| crystal | space group | case | theory | volume [Å³ per atom] |
|---|---|---|---|---|
| B4 C1 N4 | P3m1, No. 156 | - | r2SCAN+rVV10 | 5.8 |
| C1 O6 Zr2 | P-1, No. 2 | - | r2SCAN+rVV10 | 12.5 |
| Hf1 Nb1 Si2 | P21/m, No. 11 | - | r²SCAN | 16.1 |
| In1 Nb1 O3 | Fd-3m, No. 227 | - | r²SCAN | 14.8 |
| Bi1 I1 Li2 O5 | P-1, No. 2 | - | r²SCAN | 13.4 |
| Nb1 O2 Tl1 Y1 | P1, No. 1 | - | r²SCAN | 18.1 |
| Al1 Se6 Zr2 | R-3m, No. 166 | - | r2SCAN+rVV10 | 24.5 |
| NbW3O8 | Fmmm | - | r2SCAN+U | 11.8 |
| Bi1 O6 Ti2 | P21212, No. 18 | - | r2SCAN+rVV10 | 11.5 |
| Al1 Cu1 O3 | Fddd, No. 70 | - | r2SCAN+U | 9.6 |
| Ba1 Sb2 Sn2 | R-3m, No. 166 | - | r2SCAN+rVV10 | 34.0 |
| Ag2 O5 Si1 | P2, No. 3 | - | r²SCAN | 14.9 |
| SrMg2Ge | P4/nmm | - | r²SCAN | 25.3 |
| La1 Nb3 O12 Sr3 | R3, No. 146 | - | r2SCANh | 13.3 |
| Co2FeAl | P4/mmm | - | r²SCAN | 11.4 |
| Cu7 La1 O12 | Im-3, No. 204 | - | r2SCAN+U | 9.7 |
| PtAu2O5 | P21/c | - | r2SCAN+rVV10 | 12.8 |
| Cd3 O5 Te1 | P3121, No. 152 | - | r2SCAN+rVV10 | 14.2 |
| CrTiO3 | P-1 | - | r2SCAN+U | 10.2 |
| C2 Mo1 Ti1 | R-3m, No. 166 | - | r²SCAN | 10.2 |
| B2 Be15 Fe2 | R-3m, No. 166 | - | r²SCAN | 7.6 |
| Mn3Be | Fm-3m | - | r²SCAN | 12.8 |
| Co1 Ga1 Nb1 O6 | P321, No. 150 | - | r2SCAN+U | 9.9 |
| Y2Ti2Si3 | C2/c | - | r²SCAN | 19.1 |
| C2 Mo2 Ta1 | P63cm, No. 185 | - | r²SCAN | 11.9 |
| Ba2 Bi1 | I4/mmm, No. 139 | - | r2SCAN+rVV10 | 44.3 |
| La1 Lu1 Te3 | Pnma, No. 62 | - | r2SCAN+rVV10 | 31.2 |
| Ag2 Ga1 Ir1 | P21/m, No. 11 | no spin | r²SCAN | 15.9 |
| LaYH4 | P4/nmm | - | r²SCAN | 13.4 |
| Cr2 In1 Mo5 O12 | R3, No. 146 | - | r2SCAN+U | 11.5 |
| MgTaO | P4/nmm | - | r²SCAN | 12.5 |
| In2 N3 Sc1 | P-3m1, No. 164 | - | r²SCAN | 12.2 |